Computed values

| formula | system | functional | proportion of Pd 4d character in the extra electron's orbital in the optimised anion structure [%] | proportion of Cl 3p character in the extra electron's orbital in the optimised anion structure [%] | RMS orbital radius of the additional electron in the relaxed negative ion [Å] |
|---|---|---|---|---|---|
| gaseous PdCl2 | name: palladium dichloride | ωB97M-V//ωB97X-D3(BJ) | 56 | 43 | 1.9 |